We ran DFT-PBE on Ta4W2CN5 in Pm and found that its mean distance from W to its 3 nearest neighbours is 2.082 Å.